PBE+D3(BJ) gives a freestanding sheet of monoclinic Hf1 S1 Se1 (C2/m, no. 12) (layer count 1) (remark: doubtful: the k-points may have missed a band edge, or a crossing of bands) an EA of 5.03 eV.

HSE06@PBE gives a (010) slab of monoclinic ordered Mg0.25Zn0.75O (Cm, no. 8) (8.1 Å thick) an EA of 3.85 eV.

vdW-DF-cx gives the (111) surface of K2S (Fm-3m) (8.3 Å film) an EA of 0.34 eV.

HSE06@PBE gives a (100) slab of orthorhombic ordered Ga0.2Al0.8As (Imm2, no. 44) (6.0 Å thick) an EA of 4.85 eV.

PBEsol predicts that a (100) slab of PbFCl-type LaOCl (6.1 Å thick) has an EA of 1.48 eV.

r²SCAN predicts that a (11-20) slab of CuPt-type GaAs0.5Sb0.5 (8.5 Å thick) has an EA of 3.95 eV.

HSE06 predicts that a (11-20) slab of trigonal Mg3 S1 Te2 (P-3m1, no. 164) (10.0 Å thick) has an EA of 3.91 eV.

HSE06@PBE gives the (10-10) surface of InAlS3 (P63/mmc) (10.2 Å film) an EA of 4.36 eV.

HSE06@PBE gives the (100) surface of monoclinic AlNbO4 (C2/m) (11.6 Å film) an EA of 3.55 eV.

PBE predicts that the (010) surface of BiSb3SeTe5 (Cm) (8.5 Å film) has an EA of 4.00 eV.

HSE06@PBE predicts that a (110) surface slab of In1 P1 (approximately 8 Å thick, with Sb on the outermost P sites) has an EA of 3.41 eV.

PBEsol predicts that a sheet of Hf3SnSe2S6 has an EA of 6.18 eV.

As measured, SnO2 (P42/mnm) has an electron affinity of 4.8 eV. HSE06@PBE predicts that the (100) surface of rutile SnO2 (P42/mnm) (11.9 Å film) has an EA of 6.43 eV.

PBE predicts that a (001) slab of tetragonal LaNbO4 (11.5 Å thick) has an EA of 2.94 eV.

r2SCAN0 gives the (100) surface of ZrTiO4 (Pmma) (7.8 Å film) an EA of 3.26 eV.

PBE gives a freestanding sheet of Bi1 S1 Sb1 Te2 an EA of 4.44 eV.

PBE+D3 gives a (11-20) slab of wurtzite CdO (5.5 Å thick) an EA of 4.85 eV.

LDA predicts that a freestanding sheet of monoclinic Bi1 Ge1 Sb1 Te4 (P2/m, no. 10) (2-layer slab) has an EA of 4.44 eV.

When Al2O3 (phase not stated) is measured, the electron affinity is 1.92 eV. r2SCAN+D3(BJ) predicts that a (10-11) slab of α-Al2O3 (R-3c, no. 167) (9.9 Å thick) has an EA of 2.87 eV.

PBEsol predicts that a (11-20) slab of monoclinic ordered Ga0.8Al0.2As (Cm, no. 8) (6.0 Å thick) has an EA of 4.91 eV.

PBE gives the (10-10) surface of Pb2SnSeTe2 (P-3m1) (7.8 Å film) an EA of 4.03 eV.

revPBE+D3(BJ) predicts that a freestanding sheet of monoclinic S1 Se1 Sn1 (P21/m, no. 11) (2-layer slab) has an EA of 5.12 eV.

PBE+D3(BJ) predicts that a freestanding sheet of trigonal Ga1 S1 Se1 Tl1 (P3m1, no. 156) (2-layer slab) (remark: doubtful) has an EA of 4.60 eV.

PBE predicts that a sheet of In4Te3S (remark: doubtful) has an EA of 4.28 eV.

HSE06 gives the (11-20) surface of SnGe2Se3 (P3m1) (6.0 Å film) an EA of 4.02 eV.

PBEsol predicts that a (100) slab of orthorhombic Ge1 O4 Zr1 (Cmmm, no. 65) (13.1 Å thick) has an EA of 6.58 eV.

r²SCAN predicts that a (11-20) slab of beta-NaS (P63/mmc, no. 194) (11.2 Å thick) has an EA of 2.72 eV.

PBEsol predicts that a (110) slab of tetragonal Cl3 H1 Rb4 (P4/mmm, no. 123) (6.5 Å thick) has an EA of 0.93 eV.

r²SCAN gives a (110) surface slab of Al1 Sb1 (approximately 9 Å thick, with As on the outermost Sb sites) an EA of 4.17 eV.

PBEsol gives a (110) slab of beta-Lu2Si2O7 (10.6 Å thick) an EA of 2.56 eV.

r²SCAN gives the (11-20) surface of CdScInO4 (R3m) (7.0 Å film) an EA of 3.77 eV.

PBEsol gives a (001) slab of monoclinic ordered Ge0.5Si0.5O2 (P21/c, no. 14) (9.4 Å thick) an EA of 4.58 eV.